DFT results

HSE06 run on monoclinic HfO2 in P21/c, S on O's site next to Sn on Hf's site, charge -1, spin 1/2, on the O site with 3 Hf at a mean 2.08 Å, about C1 symmetry, nucleus: Hf with 7 O at 2.06 to 2.20 Å, 3.88 Å from the atom with the most spin (remark: this charge is never the stable one; the isotropic part lacks core polarization) finished: isotropic ¹⁷⁷Hf hyperfine coupling a = 11.7 MHz, axial ¹⁷⁷Hf hyperfine coupling b (A∥ = a + 2b) = 0.98 MHz